DFT results

Q: What does LAK on r2SCAN geometries give for an O atom (bonded to 1 In, 2 Ga and 1 Zn; 2.79 Å from the defect) at an O vacancy holding one H (charge +1; as H on metal; the missing O was bonded to 1 In, 1 Ga and 2 Zn; nearest metals Ga at 1.9 Å, Zn at 2.1 Å, Zn at 2.5 Å, In at 2.6 Å and Ga at 3.5 Å) in a-InGaZnO4 model prepared by cooling at 3 K/ps (remark: such values missed their lab check; a learned potential made the glass)?
A: The oxygen-17 quadrupolar coupling C_Q is -3.49 MHz.